crystal; space group; system; theory; remark; result
Ca3SnTe4; R-3m; -; Meep, on r2SCAN with the gap of HSE06; -; "wire-grid extinction ratio at 248 nm 25.9 dB; wire-grid transmittance at 248 nm 49 %"
orthorhombic Pt3SnBi2; #63; gap: HSE06, wavelength: 248, period: 100, width: 30, height: 150; an index that was given by hand; with an index that was given by hand; "wire-grid extinction ratio at 248 nm 22.2 dB; wire-grid transmittance at 248 nm 45 %; film's refractive index n at 248 nm 1.55; film's extinction coefficient k at 248 nm 2.10"
inverse spinel nickel ferrite; #74; -; Meep, on r2SCAN with the gap of HSE06; -; "wire-grid extinction ratio at 248 nm 35.1 dB; wire-grid transmittance at 248 nm 41 %"
Sr3AlO; Pm-3m; -; Meep, on r2SCAN; -; "wire-grid extinction ratio at 248 nm 11.6 dB; wire-grid transmittance at 248 nm 37 %"